DFT results

Mn-Fe-Pt-Pd compound MnFe8Pt3Pd4 (P4mm, no. 99); MACE-MPA-0 (machine-learned potential); formation energy from the elements -0.09 eV/atom
Y-Zn-In compound Y2ZnIn (Amm2, no. 38); BEEF-vdW; formation energy from the elements -0.37 eV/atom
rubidium aluminum sulfide (RbAlS2) (C2/c, no. 15); DFT (PBEsol); formation energy from the elements -1.31 eV/atom
Sc-Ni-Zn compound Sc3Ni4Zn2 (C2/m, no. 12); hybrid DFT (HSE06); formation energy from the elements -0.43 eV/atom
ZrTa3CrN5 (R3m); MACE-MPA-0 (machine-learned potential); formation energy from the elements -1.01 eV/atom
CdAg2GeSe2Te2 (Fmm2, no. 42); hybrid DFT (HSE06) (remark: doubtful: it includes the strain energy of another functional's geometry); formation energy from the elements -0.32 eV/atom
Sc-Rh-In compound ScRhIn5 (P4/mmm, no. 123); MACE-MPA-0 (machine-learned potential); formation energy from the elements -0.36 eV/atom
Ba-Li-Pt compound BaLiPt (P4/nmm, no. 129); hybrid DFT (HSE06) (remark: doubtful: it includes the strain energy of another functional's geometry); formation energy from the elements -0.62 eV/atom
lithium lead fluoride (Li2PbF6) (R3, no. 146); PET-MAD-S 1.6 (machine-learned potential); formation energy from the elements -2.60 eV/atom
In5Ga2As2Sb5 (R3m, no. 160); DFT (r2SCAN); formation energy from the elements -0.26 eV/atom
rubidium indium telluride (RbInTe) (Cmcm, no. 63); optB88-vdW (remark: doubtful: it includes the strain energy of another functional's geometry); formation energy from the elements -0.73 eV/atom
Mg2PbSe2Te (P3m1, no. 156); DFT (PBEsol); formation energy from the elements -0.87 eV/atom